First-principles data

When the attack of OH⁻ on Si(OH)$_{3}$-C(SiH$_{3}$)$_{3}$ (a cluster representing SiC or SiCO) with Si–C cleavage in water (with 3 extra explicit water molecules and 1 M etchant, via an associative route) is calculated with PBE0-D3(BJ)/SMD//B3LYP-D4 (remark: this method missed its lab check), the reactant-complex free energy at 25 °C, referenced to the free reactants is -21.6 kJ mol⁻¹, the activation free energy from the separated reactants to the first transition state (Si–O bond formation) at 25 °C is 46.2 kJ mol⁻¹, the free energy ΔG of the reaction intermediate referenced to infinitely separated reactants (adduct, 25 °C) is 22.6 kJ mol⁻¹, the Gibbs free energy of TS2 (Si–C bond cleavage with H transfer) relative to the separated reactants at 25 °C is 46.5 kJ mol⁻¹ and the ΔG of the product complex vs. separated reactants (25 °C) is -76.2 kJ mol⁻¹.
When AlN (wurtzite), Ca content 8.33% and Si content 8.33% of cation sites (stress-free, Al$_{40}$Ca$_{4}$Si$_{4}$N$_{48}$ SQS supercell, one configuration, monodomain) is calculated with r²SCAN+rVV10 (remark: not checked against measurements), the piezoelectric modulus e$_{33}$ is 1.52 C/m2, the piezoelectric modulus e$_{31}$ is -0.53 C/m2, the piezoelectric modulus e$_{15}$ is -0.37 C/m2 and the effective e$_{31}$ of a clamped film is -1.04 C/m2.
When substitutional Br on the O site in hexagonal lanthanum(III) oxide (site 1a, first shell 6 × La and 6 × O at 2.94 Å on average, μ$_{i}$ = μ$_{i}$(elemental)) is calculated with r²SCAN with HSE06 band edges (remark: a lower state may be missing; not checked against measurements), the energy of defect formation with the Fermi level at the gap centre is 2.77 eV and the stable charge state q at midgap E$_{F}$ is 1 e.
When a Cl atom (bonded to Si of the surface) of reacted Cl2 (split into CH3Cl (with CH3 from the slab, with no bond to the surface) and Cl (on Si)) on low-cristobalite SiO$_{2}$ (101) facet carrying trimethylsilyloxy groups at 2.4/nm² and OH at 2.4/nm² (θ = 0.61 nm⁻²) is calculated with PBEsol ΔSCF on r²SCAN+rVV10 geometries (remark: its lab check passed, but had no case like this; one of several forms of this termination; other products may be lower), the BE(Cl 2p3/2) relative to E$_{vac}$ of the surface prior to adsorption (single-line experimental calibration) is 204.38 eV.
We ran LAK on CuAu-type NaBi (r2SCAN-relaxed structure) (remark: without dispersion, so weakly bound layers or chains may lie too far apart; the lattice has imaginary phonons at 295 K in one or more functionals) and found that its resistivity–mean free path product for transport along a, constant-λ approximation is 9.36 ×10⁻¹⁶ Ω m², its ρλ along the c axis at constant λ is 32.6 ×10⁻¹⁶ Ω m² and its ρλ product (constant mean free path, from the direction-averaged conductivity) is 12.3 ×10⁻¹⁶ Ω m².
We ran r²SCAN ΔSCF on HSE06 geometries on a Si atom (bonded to 2 O at 1.62 to 1.65 Å, 1 Si at 2.37 Å and 1 Ge at 2.43 Å; 1.0 Å into the Si0.75Ge0.25 from the interface) in a stack of SiO$_{2}$ on unstrained Si$_{0.75}$Ge$_{0.25}$(001) (remark: atoms' shifts narrowly missed their lab check; one small model of the interface; the alloy is an ordered stand-in; the frozen core made Si's shifts 12% too large in test molecules) and found that its Si 2p XPS peak shift toward higher binding energy from the average position inside the Si$_{0.75}$Ge$_{0.25}$ is 2.05 eV.
We ran optB88-vdW//rev-vdW-DF2 on cyclo[CH2CH2CHCHCH] adsorbed on Mo/N-terminated β-Mo2N(001) (remark: the same calculation in rev-vdW-DF2 missed its lab check) and found that its formation energy w.r.t. CH$_{4}$(g) + H$_{2}$(g) is 3.27 eV.
When adsorbed Au cluster of size n = 4 on Ir(111) (adsorption only, no surface reaction) is calculated with PBEsol (remark: the same calculation in r2SCAN+rVV10 missed its lab check; a larger cell may hold a lower, longer shape), the energy of the heaped or upright form less the flat-lying form is 0.30 eV.
We ran ωB97M-V//ωB97X-D3(BJ) on gaseous Sc(SH)2 (name: bis(sulfanyl)scandium) and found that its Sc 4s contribution to the orbital occupied by the extra electron at the optimized anion geometry is 49 %, its Sc 3d contribution to the orbital occupied by the extra electron at the optimized anion geometry is 36 %, its excess-electron orbital weight outside the occupied free-atom shells (relaxed anion) is 9 % and its √⟨r²⟩ of the excess-electron orbital at the anion's equilibrium structure is 2.1 Å.
We ran LAK on r²SCAN geometries on an In atom (bonded to 6 O at 2.07 to 2.33 Å) in a-In-Zn-O (cation ratio In:Zn = 5:1) (pristine, quenched model 2) (remark: such values missed their lab check, which had only other elements; a learned potential made the glass) and found that its ¹¹⁵In quadrupole coupling C_Q (eQV_zz/h) is -182 MHz.
When the Si vacancy on Si-terminated CrB-type ScSi(110) (ideal cut, lowest-energy termination) is calculated with PBEsol (remark: the same calculation in r2SCAN missed its lab check on pure metals' adatoms; this ideal face wouldn't be stable in equilibrium), the diffusion barrier E$_{m}$ along [001] is 0.76 eV and the diffusion activation energy Q = E$_{f}$ + E$_{m}$ along [001], stoichiometric crystal at 300 °C is 1.11 eV.
We ran rev-vdW-DF2 on the reaction HCO* → CH* + O* on Cu(111) (remark: this method missed its lab check) and found that its reaction barrier measured from the adsorbed reactant is 1.52 eV.
When an O atom (bonded to 2 Ga and 2 Zn; 3.62 Å from the defect) at interstitial H (charge -1; as H on metal; nearest metals Zn at 1.7 Å, In at 2.1 Å, Zn at 2.9 Å, Ga at 3.0 Å and In at 3.2 Å) in non-crystalline InGaZnO$_{4}$ is calculated with HSE06 on r²SCAN geometries (remark: such values missed their lab check; a learned potential made the glass; usually not the lowest form at this charge; includes a lasting rearrangement of the glass), the ¹⁷O quadrupole coupling C_Q (eQV_zz/h) is 2.61 MHz.
When one Ni atom on free-standing monolayer graphene with a single C vacancy at 6% biaxial stretching is calculated with rev-vdW-DF2 on r²SCAN+rVV10 geometries (remark: not checked against measurements; the saddle is unconfirmed; assumes that the spin changes freely; leaving the opening costs more), the through-plane migration barrier across the sheet from the landing site is 0.68 eV.
When an Al atom (bonded to 4 O at 1.73 to 1.77 Å; 0.5 Å into the amorphous In3GaZn2O8 from the interface) in a stack of all-amorphous Al$_{2}$O$_{3}$-on-In$_{3}$GaZn$_{2}$O$_{8}$ stack is calculated with PBEsol ΔSCF on HSE06 geometries (remark: atoms' shifts narrowly missed their lab check; one small model of the interface; the frozen core made Al's shifts 12% off in test molecules; includes this model's interface dipole), the ΔBE(Al 2p) vs. the amorphous Al$_{2}$O$_{3}$ interior mean is -0.92 eV, the initial-state component of the aluminum 2p chemical shift from the mean peak position inside the amorphous Al$_{2}$O$_{3}$ is -0.80 eV and the final-state contribution to the Al 2p core-level shift relative to the mean line inside the amorphous Al$_{2}$O$_{3}$ is -0.12 eV.
We ran PBE0-D3(BJ)//ωB97X-D3(BJ) on the gas-phase dissociative electron attachment e⁻ + NEtMe → CH3NCHCH3 + H⁻ (parent molecule: ethylmethylaminyl radical) (remark: not checked against measurements) and found that its 0 K thermochemical threshold energy is 0.76 eV.
We ran rev-vdW-DF2 on a single Au adatom on monolayer WS2 (unreacted with the surface) (remark: the same calculation in r2SCAN+rVV10 missed its lab check) and found that its binding energy relative to the free atom (positive = bound) is 0.83 eV.
We ran a collision-limit estimate on PBE0-D3(BJ) on the gas-phase reaction PH2(iBu) → PH2 + iBu (remark: not checked against measurements) and found that its log10 k$_{∞}$ (s⁻¹), upper bound, 200 °C is -12.4, its log10 k$_{∞}$ (s⁻¹), upper bound, 300 °C is -6.9 and its log10 k$_{∞}$ (s⁻¹), upper bound, 400 °C is -3.0.
We ran HSE06 on r²SCAN geometries on GaN in the P63mc structure containing 9.2×10²⁰ magnesium impurities per cubic centimeter on 2.08% of the gallium lattice positions (neutral dopants on a regular lattice, r2SCAN cell of the dopant-free crystal, SOC off) (remark: not checked against measurements) and found that its no. of itinerant holes per dopant atom is 1 and its calculated undoped band-gap energy E$_{g0}$ is 3.197 eV.
When the dissociation of adsorbed SiOH into adsorbed OH and Si on Ru(10$\bar{1}$5) is calculated with harmonic transition-state theory on RPBE//rev-vdW-DF2, the lg(k$_{fwd}$/s⁻¹) at 200 °C is 1.6, the lg(k$_{fwd}$/s⁻¹) at 300 °C is 3.5, the lg(k$_{fwd}$/s⁻¹) at 400 °C is 4.9 and the log10 of the reverse rate coefficient in s⁻¹ per surface site at 300 °C, for unit coverages of the reacting species is 4.7.
When an In atom (bonded to 6 O at 2.15 to 2.48 Å) in amorphous multicomponent oxide with In, Ga and Zn cations in a mole ratio of 2:2:1 (pristine, quenched model 7) is calculated with r²SCAN with semicore states (remark: such values missed their lab check, which had only other elements; a learned potential made the glass; the sign means little, as η is near 1), the ¹¹⁵In quadrupole coupling C_Q (eQV_zz/h) is 194 MHz.
When sulfur substituting for aluminum at the Σ5 (310)[001] symmetric tilt grain boundary in θ-CuAl$_{2}$ (area per solute atom of 0.91 nm²) is calculated with RPBE (remark: not checked against measurements), the ΔW$_{sep}$ per solute atom (Rice-Wang), solute at the most stable site of either fracture surface, negative for embrittlement is -1.06 eV.
When an O vacancy (charge +1; the missing O was bonded to 1 In, 1 Ga and 1 Zn; nearest metals Ga at 2.0 Å, Zn at 2.2 Å, In at 2.3 Å, In at 2.9 Å and Zn at 3.2 Å) in amorphous multicomponent oxide with In, Ga and Zn cations in a mole ratio of 2:1:3 is calculated with LAK on r²SCAN geometries (remark: not checked against measurements; a learned potential made the glass; this form is never the stable one in HSE06), the square root of the second central moment of the full EPR spectrum due to In, Ga and H hyperfine interactions is 68.4 mT, the root-mean-square width of the entire electron spin resonance spectrum arising from indium, gallium and hydrogen hyperfine interactions (neglecting the nucleus that broadens it most) is 18.1 mT and the fractional spin participation ratio in a supercell of approximately 160 atoms is 0.050.
We ran r2SCAN on an O atom (neighbours Zn at 1.94 Å (which has 4 O), Ga at 1.94 Å (5 O), Zn at 1.95 Å (3 O), Zn at 2.04 Å (5 O); 4.56 Å from the defect) at an O vacancy holding one H (charge 0; as H on metal; the missing O was bonded to 1 Ga and 2 Zn; nearest metals Ga at 1.6 Å, Zn at 2.1 Å, Zn at 2.9 Å, Zn at 3.1 Å and Zn at 3.5 Å) in a-Ga-Zn-O (cation ratio Ga:Zn = 1:5) (remark: a learned potential made the glass; this form is never the stable one in HSE06) and found that its integrated s spin density within the atom's PAW sphere is 0.003 electrons and its spin-up minus spin-down p occupancy of the atom's PAW sphere is 0.044 electrons.
We ran HSE06 on an O vacancy near the interface of HfO2 on Si(001) (4.2 Å into the amorphous HfO2 from interface 2, the lower (001) face of Si against HfO2, at a site bonded to 3 Hf) (remark: one site in one model; the defect moves or rebonds away from this site) and found that its net spin moment, q = +2 is 0.00 μ_B and its closest Hf–Hf distance across the vacancy at charge +2 is 3.25 Å.
We ran HSE06 on r²SCAN geometries on C-doped GaAs (F-43m, 8.1×10²⁰ cm⁻³, 3.7% of As sites substituted) (neutral dopants on a regular lattice, r2SCAN cell of the dopant-free crystal, SOC off) (remark: not checked against measurements) and found that its E$_{V}$ − E$_{F}$ (undoped host with the same number of holes in jellium) is 0.264 eV.
We ran HSE06-D3(BJ)//r²SCAN+rVV10 on the reaction O-H* + HfCpCl3 → O-Hf(C5H5)Cl2* + HCl (HfCpCl3 = trichloro(cyclopentadienyl)hafnium) at a full inhibitor layer of (dimethylamino)trimethylsilane (bound by SiMe3(NMe2) + H* → SiC3H9* + C2H7N; 2.5 per nm²) on amorphous HfO$_{2}$ film surface with an areal OH density of 6.7/nm² (1.19 nm² supercell) (remark: not checked against measurements; from a constrained structure, not a true saddle; one patch of a glass that a learned potential made) and found that its ΔE‡ relative to the separated reactants is 0.65 eV, its activation barrier from the adsorbed state is 1.59 eV and its change in transition-state energy on inhibition, inhibited minus uninhibited, most favourable site on each surface is 2.06 eV.
We ran scalar-relativistic r²SCAN on an isolated neutral N–Nb atom pair (lowest-energy electronic solution found, vs. two non-interacting atoms) (remark: not checked against measurements) and found that its interatomic potential at 0.15 Å is 9481.6 eV, its interatomic potential at 0.2 Å is 5566.7 eV, its interatomic potential at 0.25 Å is 3563.1 eV, its interatomic potential at 0.3 Å is 2348.4 eV, its interatomic potential at 0.35 Å is 1598.1 eV and its interatomic potential at 0.4 Å is 1123.3 eV.
We ran HSE06 on r²SCAN+rVV10 geometries on tetragonal (P42/nmc) HfO2 with In on 18.8% of the cation sites and compensating vacancies on 4.69% of the O sites (stress-free, one quasi-random Hf26In6O61 cell) (remark: not checked against measurements; the tetragonal cell is distorted, and is tetragonal only on average) and found that its offset of the highest occupied level from that of the polar Pca2_1 phase, aligned at the anions is -0.06 eV and its conduction-band offset relative to the polar Pca21 phase (anion-aligned) is 0.08 eV.
When MoCl5 adsorbed on a full inhibitor layer of pyridine (bound by pyridine → C5H4N* + ½ H2; 4.7 per nm²) on clean tungsten (110) surface (1.48 nm² supercell) is calculated with optB88-vdW//r²SCAN+rVV10 (remark: not checked against measurements; the adsorbed precursor is ionized, so this holds only at about one per cell), the adsorption energy for molecular (undissociated) adsorption, negative if favorable is -2.05 eV.
We ran r²SCAN+rVV10 on O-doped layered hexagonal Al$_{0.83}$Sc$_{0.17}$N, held flat, with O on 12.5% of anion sites and 4.17% of cation sites vacant for compensation (no applied stress, one SQS realization with cell contents Al$_{38}$Sc$_{8}$N$_{42}$O$_{6}$) and found that its cell volume divided by the number of cation sites is 20.50 Å^3 and its ratio of lattice constants c/a is 1.248.
We ran RPBE on rescaled r²SCAN geometries on a suspended (100)-oriented film, 0.77 nm in thickness, of nickel monosilicide (NiSi) in Pnma, No. 62 (12-atomic-layer slab, both surfaces Si-terminated, unrelaxed spacing of 0.87 Å to the subsurface Ni layer, ordered O adlayer (5.4 atoms/nm²) on the top surface, T = 300 K, transport along [001]) (remark: not checked against measurements) and found that its conductance per unit width in the ballistic limit (Fermi energy shifted by -0.2 eV) is 3.00 G₀/nm, its conductance per unit width in the ballistic limit (Fermi energy shifted by -0.1 eV) is 3.55 G₀/nm, its conductance per unit width in the ballistic limit (Fermi energy shifted by +0.1 eV) is 3.08 G₀/nm and its conductance per unit width in the ballistic limit (Fermi energy shifted by +0.2 eV) is 3.14 G₀/nm.